| compound | symmetry | method | remark | result |
|---|---|---|---|---|
| NbIrTiAl | F-43m | HISS | not the ground state | DOS within ~0.2 eV of E_F 0.029 states/eV per atom; spin polarization near E_F 95.95 %; maximum site-projected spin moment 1.853 μB |
| V4C3O | Cmmm | r2SCAN+rVV10 | - | DOS within ~0.2 eV of E_F 0.457 states/eV per atom |